Calculated properties

With r²SCAN, we obtain for hydrogen–vacancy complex (one H in V_O) in low-density amorphous InGaZnO4 with ρ = 5.24 g/cm³ (defect charge 0, H bridging two Zn at 1.64 and 1.71 Å, H to nearest O 2.79 Å) (remark: a learned potential made the glass) a Bader charge on H of -0.40 e.
Calculations on the etch step (*O)3Zr(OH) + HF(g) → (*O)3ZrF + H2O(g) (HF replacing OH; Zr in place of the reacting Si atom) on α-cristobalite SiO2 cut along the (101) plane and hydroxylated to 4.9 Q³ Si–OH groups per nm² (simulation box with 1.63 nm² in-plane area) with HSE06-D3(BJ)//r²SCAN+rVV10 (remark: not checked against measurements; a lower adsorbed state, with the proton already passed, may exist) yield an initial-state adsorption energy Ead (negative for binding) of -0.69 eV.